First-principles data

Calculations on the elementary step CH₃N* + * → CH₂N* + H* on Mo(321) with r2SCAN+rVV10//rev-vdW-DF2 (remark: not checked against measurements) yield a reaction energy (each species adsorbed separately) of -0.70 eV. With r2SCAN+rVV10//rev-vdW-DF2, we obtain for the reaction Ru(dmpd)* + O* → Ru* + CH3C(CH2)CHC(CH3)CH2O* on Ru(10-11) (dmpd: 2,4-dimethylpentadienyl) (remark: this method puts whole depositions too far uphill) a reaction energy (each species adsorbed separately) of 1.18 eV.